Compound & Symmetry & Case & Functional & Remark & Specific surface energy [J/m²] \\
\hline
Pb4SnSe5 & Immm & (100) surface, 6.4 Å film & DFT (PBEsol) & - & 0.6 \\
(100)-oriented Zn$_3$Pt surface & #139 & 5.6-Å-thick slab & r²SCAN+SOC & doubtful: it includes the strain energy of another functional's geometry & 1.5 \\
SrZnO2 & Pnma & (100) surface, 11.6 Å film & rigid-ion Morse (force field) & doubtful: the cells may differ in a second way, such as a distortion that only some of them made, so their differences needn't come from the stated change & 1.5 \\
(11$\bar{2}$0)-oriented GaInF$_6$ surface & #148 & 5.2-Å-thick slab & DFT (PBEsol) & - & 0.7 \\